Simulation summary

Stillinger-Weber (force field) gives Cd2Hg4Se3Te3 (P3m1) a lowest ω_opt(Γ) (< 0 if imaginary) of 21.77 1/cm. PET-OMat-S (machine-learned potential) gives Mo₂Ru₃Co₃ (Amm2, no. 38) a lowest ω_opt(Γ) (< 0 if imaginary) of 115.9 1/cm.